According to PBEsol on r2SCAN geometries, an additional germanium atom in an amorphous Si-rich SiN:H matrix with 13 atomic percent hydrogen (q = +2 e, Fermi level in mid-gap, arithmetic mean over the global-minimum sites of the cells) (remark: not checked against measurements; the glass is a bond-switching model) has a solution energy (against bulk Ge) of 2.98 eV and a solution energy (against a free Ge atom) of -1.17 eV.

At the PBEsol level, the band of the rock of CH3 bonded to C (mixed with the N-C stretch of CH2 bonded to C and N; C-C stretch of CH3 bonded to C; the 2nd highest in wavenumber of 3 such; one mode per cell) at the reacting site after the step Hf(NEtMe)4 → Hf(NEtMe)3* + NEtMe* on bare Ge(100), with buckled dimers (p(2×2)) (1.3 nm² cell) (remark: not checked against measurements; another conformer than in r2SCAN+rVV10; the product may have lower forms) shows an infrared intensity (per cell, field normal to the surface) of 4.9 km/mol.